First-principles data

formula & space group & system & method & result \\
\hline
In$_2$Sc$_6$N & No. 225 & - & DFT (LDA) & near-Fermi-level density of states (DOS, window half-width ≈ 0.2 eV) 0.933 states/eV per atom \\
AuAlO2 & R3m & - & DFT (LDA) & near-Fermi-level density of states (DOS, window half-width ≈ 0.2 eV) 0.758 states/eV per atom; average v$_F$ 1.000 10⁵ m/s \\
niobium & No. 229 & shear strain of +5.4% between the [110] and [001] directions & LDA+SOC & near-Fermi-level density of states (DOS, window half-width ≈ 0.2 eV) 1.557 states/eV per atom; average v$_F$ 5.432 10⁵ m/s \\
HfSeTe & C2 & - & DFT (LDA) & near-Fermi-level density of states (DOS, window half-width ≈ 0.2 eV) 0.221 states/eV per atom \\